First-principles data

crystal  case  functional  remark  segregation energy relative to a substitutional site in bulk NiSi (negative = favorable segregation) [eV]
W replacing Si at the (101) twin boundary in NiSi with the MnP structure  on the most open Si site of the GB, 1 solute/1.01 nm²  r²SCAN  not checked against measurements  -1.39